{"formula": "amorphous SiO2 slab carrying 4.1 F atoms per nm² of surface", "case": "etch step (*O)2SiF2 + H2O(g) → (*O)SiF2(OH) + *OH (H2O breaking the Si-O back bond; once the site has reacted with 1 HF), 1.45 nm² slab cell, reaction at the Si with starting bonds of 1.56 and 1.57 Å to F and 1.60 and 1.60 Å to O, of which the 1.60 Å one is cleaved", "xc": "r2SCAN+rVV10", "remark": "not checked against measurements; one patch of a glass that a learned potential made; one site of one small amorphous model; the surface is metastable, as it has a lower form", "adsorption energy before reaction (negative if bound) [eV]": -0.49, "reaction energy (from the separated reactants to the product) [eV]": -0.43, "reaction energy (from the separated reactants to the product, at the best site found) [eV]": -0.50}
{"formula": "H-covered Ge(111)", "case": "reaction SnCl2(g) + H* → SnHCl2* (insertion in a surface bond) at a surface Ge atom, 1.25 nm² cell", "xc": "RPBE//r2SCAN+rVV10", "remark": "not checked against measurements", "adsorption energy before reaction (negative if bound) [eV]": 0.03, "reaction energy (from the separated reactants to the product) [eV]": 0.18}